DFT results

* free-standing Hf0.5Zr0.5O2 slab (parent phase: monoclinic P21/c, orientation: (100), cation layers: 6), alternating planes of hafnium and zirconium, uptake of 1 H2O per 27 Å² cell on each face: PBEsol on r²SCAN+rVV10 geometries (remark: not checked against measurements) E_rel w.r.t. monoclinic P21/c bulk and H2O(g) at 0 K 190.9 meV per cation
* free-standing ZrO2 slab (parent phase: monoclinic P21/c, orientation: (-101), cation layers: 8), 4 H2O adsorbed on each surface per 35 Å² cell: LDA on r²SCAN+rVV10 geometries (remark: not checked against measurements) E_rel w.r.t. monoclinic P21/c bulk and H2O(g) at 0 K -299.5 meV per cation
* free-standing HfO2 slab (parent phase: monoclinic P21/c, orientation: (001), cation layers: 4), 2 H2O adsorbed on each surface per 26 Å² cell: r²SCAN+rVV10 (remark: not checked against measurements) E_rel w.r.t. monoclinic P21/c bulk and H2O(g) at 0 K -15.2 meV per cation